Simulation summary

## CrB2 [P63/mmc, #194]
r²SCAN results
electron occupation of the 3d subshell per chromium atom: 5.1
barycentre of the filled part of the Cr 3d band referenced to the Fermi energy: -2.86 eV
electron occupation of the 2p subshell per boron atom: 2.5
barycentre of the filled part of the B 2p band referenced to the Fermi energy: -5.61 eV